## U$_{4}$Te$_{3}$O$_{4}$ [#139], uniaxial [001] strain of +1.5%
MACE-MPA-0 (machine-learned potential) results
strain energy E$_{s}$: 0.960 meV atom⁻¹
stress along the uniaxial loading direction (positive for tension): 1.010 GPa

## Hg$_{2}$MgSTe$_{2}$ [#119], (110) in-plane biaxial strain of -0.5%
r2SCAN meta-GGA results
strain energy E$_{s}$: 0.199 meV atom⁻¹
average in-plane stress (tensile positive): -0.184 GPa

## BaSrNH [#8], +2% biaxial strain in (010), no Poisson relaxation
r2SCAN meta-GGA results
strain energy E$_{s}$: 3.779 meV atom⁻¹
average in-plane stress (tensile positive): 1.569 GPa

## Pb$_{2}$SiGe$_{2}$ [#8], uniaxial [100] strain of +2%
PET-MAD-S 1.6 (machine-learned potential) results
strain energy E$_{s}$: 2.239 meV atom⁻¹
stress along the uniaxial loading direction (positive for tension): 1.232 GPa

## SnGe$_{5}$SeTe$_{5}$ [#8], uniaxial [001] strain of +3%
PET-OMat-S (machine-learned potential) results
remark: doubtful: the cells may differ in a second way, such as a distortion that only some of them made, so their differences needn't come from the stated change
strain energy E$_{s}$: 2.110 meV atom⁻¹
stress along the uniaxial loading direction (positive for tension): -0.898 GPa

## ordered CdSe$_{0.5}$Te$_{0.5}$ [#156], [0001]–[11-20] shear strain: +1.5%
r2SCAN meta-GGA results
strain energy E$_{s}$: 0.268 meV atom⁻¹
tangential stress: 0.179 GPa

## FeCoPtNi [#47], uniaxial [010] strain of +1.5%
EAM (force field) results
strain energy E$_{s}$: 0.602 meV atom⁻¹
stress along the uniaxial loading direction (positive for tension): 1.131 GPa

## Fe3Ge [Fm-3m], +2% biaxial strain in the (110) plane, other dimensions held
MACE-MPA-0 (machine-learned potential) results
strain energy E$_{s}$: 12.11 meV atom⁻¹
average in-plane stress (tensile positive): 7.638 GPa

## In$_{5}$AlP$_{4}$As$_{2}$ [#156], (11-20) in-plane biaxial strain of +1%
DFT (PBEsol) results
strain energy E$_{s}$: 2.002 meV atom⁻¹
average in-plane stress (tensile positive): 1.254 GPa

## ordered Hg$_{0.75}$Zn$_{0.25}$S$_{0.5}$Te$_{0.5}$ [#156], (0001) in-plane biaxial strain of +2.4%
DFT (PBEsol) results
strain energy E$_{s}$: 8.113 meV atom⁻¹
average in-plane stress (tensile positive): 1.921 GPa

## V$_{2}$MoSn [#40], +1.5% biaxial strain in (010), no Poisson relaxation
PET-OMat-S (machine-learned potential) results
strain energy E$_{s}$: 8.192 meV atom⁻¹
average in-plane stress (tensile positive): 5.417 GPa

## Cd$_{7}$BeS$_{6}$Se$_{2}$ [#156], +2% biaxial strain in (11-20), no Poisson relaxation
MACE-MPA-0 (machine-learned potential) results
strain energy E$_{s}$: 7.346 meV atom⁻¹
average in-plane stress (tensile positive): 2.207 GPa

## AlAsO$_{4}$ [#20], -3% biaxial strain in (001), no Poisson relaxation
SevenNet-l3i5 (machine-learned potential) results
strain energy E$_{s}$: 4.021 meV atom⁻¹
average in-plane stress (tensile positive): -1.360 GPa

## Sc2ZrTaN4 [P2/m], +2.25% uniaxial strain along [001]
PET-OMat-S (machine-learned potential) results
strain energy E$_{s}$: 6.124 meV atom⁻¹
stress along the uniaxial loading direction (positive for tension): 7.721 GPa

## Ba$_{2}$FeTaO$_{6}$ [#123], +1.6% biaxial strain in (001), no Poisson relaxation
PET-OMat-S (machine-learned potential) results
remark: not the ground state
strain energy E$_{s}$: 8.009 meV atom⁻¹
average in-plane stress (tensile positive): 5.538 GPa

## Ba$_{2}$ScTaO$_{6}$ [#123], uniaxial [001] strain of -1%
PET-OMat-S (machine-learned potential) results
strain energy E$_{s}$: 0.886 meV atom⁻¹
stress along the uniaxial loading direction (positive for tension): -2.000 GPa

## ordered ZrMo$_{1.5}$W$_{0.5}$O$_{8}$ [#1], (001) in-plane biaxial strain of -1%
PET-OMAD-S (machine-learned potential) results
strain energy E$_{s}$: 1.524 meV atom⁻¹
average in-plane stress (tensile positive): -1.958 GPa

## 3R-CuAlO$_{2}$, uniaxial ε_[0001] = +2%, ε$_{⊥}$ = 0
DFT-LDA results
strain energy E$_{s}$: 7.108 meV atom⁻¹
stress along the uniaxial loading direction (positive for tension): 11.90 GPa

## ordered Sn$_{0.5}$Ge$_{0.5}$S$_{0.5}$Se$_{1.5}$ [#156], +2.4% biaxial strain in (0001), no Poisson relaxation
BEEF-vdW results
strain energy E$_{s}$: 10.54 meV atom⁻¹
average in-plane stress (tensile positive): 2.525 GPa

## ilmenite CdSnO$_{3}$ [#148], uniaxial [11-20] strain of +2%
PET-OMAD-S+D3(BJ) (machine-learned potential) results
strain energy E$_{s}$: 2.634 meV atom⁻¹
stress along the uniaxial loading direction (positive for tension): 3.361 GPa

## ordered MgHfPt$_{2}$Sb$_{0.5}$As$_{1.5}$ [#5], (001) in-plane biaxial strain of -0.8%
DFT (PBEsol) results
strain energy E$_{s}$: 1.507 meV atom⁻¹
average in-plane stress (tensile positive): -1.530 GPa

## ScSb$_{3}$Se$_{4}$Te$_{2}$, two-dimensional crystal, uniaxial ΔL/L$_{0}$ = +3% along the in-plane direction orthogonal to a shortest lattice vector
MACE-MPA-0+D3(BJ) (machine-learned potential) results
strain energy E$_{s}$: 4.246 meV atom⁻¹
in-plane uniaxial stress (+ tensile, − compressive): 1.570 N/m

## BaGe$_{3}$Te$_{4}$ [#6], (100) in-plane biaxial strain of +1.5%
PET-OMat-S (machine-learned potential) results
strain energy E$_{s}$: 2.281 meV atom⁻¹
average in-plane stress (tensile positive): 0.750 GPa

## NaBaTiBiO6 [F-43m], (001) plane strained biaxially by -1%
DFT (PBEsol) results
strain energy E$_{s}$: 3.045 meV atom⁻¹
average in-plane stress (tensile positive): -3.494 GPa